Crystal, Symmetry, Case, Method, Remark, Result
Pt3In8Ga, Pm-3m, "(111) surface, 3.7 Å film", rev-vdW-DF2, doubtful, mean density of states in a window of roughly ±0.2 eV centred on EF 0.617 states/eV per atom
As2LuNa3, C2/m, -, PET-OMAD-S (machine-learned potential), -, volume 22 Å3/atom